Computed values

According to PET-OMat-S (machine-learned potential), Ru2CuPtO8 (space group Immm) (-1.5% biaxial strain in the (100) plane, other dimensions held) has an energy relative to the unstrained cell of 6.693 meV/atom and a mean in-plane stress, positive in tension of -6.924 GPa.
At the SevenNet-0 (machine-learned potential) level, Y3Ru2Ni (space group P4/mmm) (-1% biaxial strain in the (110) plane) shows an energy relative to the unstrained cell of 1.278 meV/atom and a mean in-plane stress, positive in tension of -1.065 GPa.
According to DFT (PBEsol), CsKZrF6 (space group No. 149) (-3% biaxial strain in the (10-10) plane) has an energy relative to the unstrained cell of 2.708 meV/atom and a mean in-plane stress, positive in tension of -0.638 GPa.
According to DFT-LDA, IrPtSn4 (space group P4/mmm) (+1.6% biaxial strain in the (001) plane) (remark: doubtful) has an energy relative to the unstrained cell of 4.203 meV/atom.
According to PET-OMat-S+D3(BJ) (machine-learned potential), RbLiSnCl6 (space group P312) (+1.6% biaxial strain in the (0001) plane) has an energy relative to the unstrained cell of 1.222 meV/atom and a mean in-plane stress, positive in tension of 0.412 GPa.
At the r²SCAN+rVV10 level, K2HgSnSe4 (space group No. 121) (+3% biaxial strain in the (001) plane) shows an energy relative to the unstrained cell of 7.738 meV/atom and a mean in-plane stress, positive in tension of 1.421 GPa.
At the PET-OMat-S (machine-learned potential) level, Sc2Se2Te (space group No. 71) (+1.5% biaxial strain in the (100) plane) shows an energy relative to the unstrained cell of 3.702 meV/atom and a mean in-plane stress, positive in tension of 1.385 GPa.
According to r2SCAN meta-GGA, B20 RuGe (space group P213) (+1% uniaxial strain along [111]) has an energy relative to the unstrained cell of 1.253 meV/atom and a uniaxial stress, positive in tension of 2.949 GPa.
At the optB88-vdW level, zinc-blende ZnTe (+1.5% shear strain between [001] and [110]) shows an energy relative to the unstrained cell of 0.613 meV/atom and a shear stress of 0.407 GPa.
According to DFT (PBEsol), Be2Hg4TeSe5 (space group No. 8) (-4.5% biaxial strain in the (001) plane) has an energy relative to the unstrained cell of 34.38 meV/atom and a mean in-plane stress, positive in tension of -4.933 GPa.
According to mBEEF, SnHfO3 (space group No. 160) (-3% biaxial strain in the (0001) plane) has an energy relative to the unstrained cell of 26.16 meV/atom and a mean in-plane stress, positive in tension of -9.727 GPa.
According to DFT (PBEsol), Zn3TeS2 (space group No. 24) (+1% biaxial strain in the (001) plane) has an energy relative to the unstrained cell of 1.365 meV/atom and a mean in-plane stress, positive in tension of 1.097 GPa.